We ran DFT (r2SCAN) on polar orthorhombic (Pca21) HfO2 with Be on 3.12% of the cation sites and compensating vacancies on 1.56% of the O sites ((111) film at 0% biaxial strain, one quasi-random Hf31BeO63 cell, uniform polarization reversal with oxygen crossing the cation planes, through Pbcm) (remark: not checked against measurements) and found that its ferroelectric switching energy barrier is 190.2 meV per formula unit, its ΔE between final and initial polarization states, E_final − E_initial, with dopants kept on their original sites is 15.8 meV per formula unit and its P_s = ΔP/2 along the c axis is 71.5 μC/cm2. We ran RPBE on Ti substituting for Ru at the RuAl(110)/N-terminated TiN(111) coincidence interface (one solute atom per 1.64 nm², matched at 13:21 surface cells, rotated by 11.3°, TiN strained by 1.7% and -1.2%) (remark: not checked against measurements; an idealized interface, with no sites tried inside the TiN) and found that its impurity segregation energy at the most favourable site with respect to a substitutional lattice site in bulk RuAl (negative = exothermic) is -2.45 eV. We ran G0W0@ωB97X-D3(BJ)//ωB97X-D3(BJ) on gaseous IrCl2(OH) (name: dichloro(hydroxo)iridium) (remark: not checked against measurements; a ground state's spin is unsure) and found that its binding energy of occupied level 1, counted from the highest, with levels of like energy grouped is 9.3 eV, its binding energy of occupied level 2, counted from the highest, with levels of like energy grouped is 9.6 eV, its binding energy of occupied level 3, counted from the highest, with levels of like energy grouped is 12.0 eV, its binding energy of occupied level 4, counted from the highest, with levels of like energy grouped is 12.5 eV, its binding energy of occupied level 5, counted from the highest, with levels of like energy grouped is 12.9 eV and its binding energy of occupied level 6, counted from the highest, with levels of like energy grouped is 13.1 eV. When an O atom (bonded to 1 In and 2 Zn at 1.90 to 2.09 Å) in amorphous 5:1:6 indium-gallium-zinc oxide (defect-free, quenched sample 6) is calculated with LAK on r²SCAN geometries (remark: such values missed their lab check; a learned potential made the glass), the C_Q (e²qQ/h) of ¹⁷O is -2.96 MHz. When the band of the N-H stretch of hydrogen-bonded NH bonded to two Si (the lower in wavenumber of 2 such; one mode per cell) at the reacting site after the step N-H* + SiCl4 → N-SiCl3* + HCl on β-Si3N4(0001) with 6.0 NH2/nm² and 6.0 NH/nm² (1.5 nm² cell) is calculated with r²SCAN+rVV10 (remark: not checked against measurements; the product may have lower forms), the out-of-plane IR intensity per cell is 150 km/mol. We ran r²SCAN+rVV10 on a surface O atom (bonded to 3 Hf, and to O of the adsorbate; 1.7 Å below the adsorbate-free surface's top heavy atom) beside adsorbed atomic O on hydroxylated monoclinic HfO2(-111), with 2.3 terminal OH, 2.3 bridging OH and 2.3 H2O per nm² (coverage 0.76 per nm²) and found that its shortest O–Hf bond is 2.23 Å, its largest bond length d(O–Hf) is 2.28 Å and its O–O bond length to the adsorbate is 1.48 Å. We ran PBEsol on HSE06 geometries on Sr on Hf's site next to Ta on Hf's site in HfZrO4 in Pc (polar orthorhombic phase, Hf and Zr in alternate (001) planes, charge -2, spin 1/2, about C1 symmetry, nucleus: O with 2 Zr at 2.09 to 2.12 Å, 1 Ta at 2.14 Å and 1 Sr at 2.33 Å, 2.14 Å from the atom with the most spin) and found that its isotropic hyperfine interaction with the oxygen-17 nucleus is 2.14 MHz, its ¹⁷O anisotropic hfi parameter (A∥ − a)/2 is -3.21 MHz, its ¹⁷O NQCC is 2.12 MHz and its spin-up minus spin-down electron count in the atom's Voronoi cell is 0.038 electrons. When Si–Ge bond cleavage in SiF3-Ge(GeH3)3 (a cluster model of SiGe) by HF in aqueous solution (3 further explicit waters, etchant at 1 mol/L, associative path) is calculated with r²SCAN-D4/SMD//B3LYP-D4 (remark: this method missed its lab check; B3LYP-D4 and ωB97M-V disagree, so the saddle may be misplaced; a lower path may exist; ωB97M-V's barriers for Ge and SiGe are far above those from measured etch rates), the maximum Gibbs energy rise from the reactants or any minimum to a later transition state at 25 °C is 63.8 kJ/mol and the lg(k/s⁻¹) per bond from Eyring theory at 25 °C and c(etchant) = 1 mol/L is 1.6. When the reaction HfH(cyclo[CCHCHCHCH])* → HfH* + cyclo[CCHCHCHCH]* on Hf/N-terminated HfN(100) is calculated with rev-vdW-DF2 (remark: DFT didn't follow the whole path), the Hf–C distance in the transition state, breaking bond is 4.03 Å, the magnitude of the imaginary frequency at the transition state in the rigid-slab approximation is 59 cm-1, the net Bader charge of the adsorbate at the transition state is -1.26 e and the ZPE correction to the forward barrier is -0.09 eV. When Zn on Al's site next to interstitial H in alpha-Al2O3 in R-3c (net spin 0 μB at charge 0 and 1 μB at charge -1, in a metastable form at charge -1) is calculated with DFT (r2SCAN) (remark: one charge is never the lowest (negative U)), the ΔQ in the one-dimensional configuration coordinate diagram (0/-1) is 2.71 amu^½ Å and the largest single-atom relaxation between charge states 0 and -1 is 1.07 Å. We ran RPBE//r²SCAN+rVV10 on the removal of one surface atom as Pd(g) on O-covered Pd(111) at a coverage of 1.3 O atoms/nm², starting from the clean surface (0.79 nm² cell) (remark: not checked against measurements; an upper bound; its electronic state is in doubt; r2SCAN+rVV10's magnetism here may be an artefact) and found that its ΔE_removal at the most favorable site found, with any ligands drawn from the surface is 3.99 eV. When the product adduct in the gas-phase ligand-exchange reaction of VCl4 with Zn(C2H5)2 to give V(C2H5)Cl3 and Zn(C2H5)Cl (doublet) is calculated with ωB97X-D3(BJ), the Mayer bond order of the shorter additional Cl-Zn bond between the two reactants is 0.34, the Cl···Zn separation in the longer of the additional bonds joining the reactants is 2.52 Å, the Cl-Zn Mayer bond index for the longer of the additional bonds between the reactant fragments is 0.32, the Hirshfeld partial charge summed over the first reactant's atoms is -0.34 e and the net spin population on the first reactant fragment is 1.15.